We ran BEEF-vdW on rev-vdW-DF2 geometries on an ordered monolayer of the amine C18H39N (R-NH2 → RNH2*, R = octadecyl) on bare tetragonal SrTiO3(001), TiO2-ended (4.95 molecules/nm², 3 per cell) (remark: not checked against measurements) and found that its reaction energy per molecule (from the uncoated surface and the gas, negative if favourable) is -1.86 eV. When an ordered monolayer of the phosphonic acid C11H25O4P (R-PO(OH)2 → RPO3H* + H*, R = 11-hydroxyundecyl, H* on a surface anion) on pristine (110) surface of rutile SnO₂ (2.33 molecules/nm², 1 per cell) is calculated with optB88-vdW on rev-vdW-DF2 geometries (remark: not checked against measurements; sensitive to the slab's thickness; protons moved, so the layer isn't quite the equation's product), the reaction energy per molecule (from the uncoated surface and the gas, negative if favourable) is -5.04 eV.